Calculated properties

Formula & Space group & Case & Theory & Remark & Surface energy σ [J/m²] & measured \\
\hline
Al$_{2}$O$_{3}$ & P6$_{3}$/mmc & (10-10) slab, 7.8-Å-thick slab & DFT (LDA) & doubtful: it includes the strain energy of another functional's geometry & 1.72 & Al2O3 (phase not stated): mean surface energy = 0.905 J/m² (face) \\
Sc3Zn4Al2 & C2/m & (001) surface, 14.5 Å film & hybrid DFT (HSE06) & doubtful: it includes the strain energy of another functional's geometry & 1.24 & - \\
AlAu$_{3}$Pd$_{4}$ & I4/mmm & (100) slab, 8.2-Å-thick slab & WC & doubtful: it includes the strain energy of another functional's geometry & 1.66 & - \\
V$_{3}$Ti$_{5}$C$_{2}$N$_{2}$ & Cm & (010) slab, 6.8-Å-thick slab & SOGGA & doubtful: it includes the strain energy of another functional's geometry & 2.75 & - \\
AuLiH$_{2}$ & R-3m & (11-20) slab, 11.0-Å-thick slab & optB86b-vdW & doubtful: it includes the strain energy of another functional's geometry & 0.51 & - \\
Au$_{5}$Pt$_{4}$ & I4/mmm & (110) slab, 18.1-Å-thick slab & SG4 & doubtful: it includes the strain energy of another functional's geometry & 2.01 & - \\
CaPt2 & P63/mmc & (10-10) surface, 9.3 Å film & hybrid DFT (HSE06) & doubtful: it includes the strain energy of another functional's geometry & 1.33 & - \\
Al$_{4}$Ni$_{5}$Sc & P4/mmm & (110) slab, 6.1-Å-thick slab & LDA (VWN) & doubtful: it includes the strain energy of another functional's geometry & 1.81 & - \\